HfPtSi2 (Pmc21), (010) surface, 20.4 Å film; PBEsol; E_vac − E_F: 3.48 eV
ordered Hf₀.₅Zr₀.₅Si(100) (P2₁/m), film 15.9 angstroms in thickness; vdW-DF; E_vac − E_F: 3.41 eV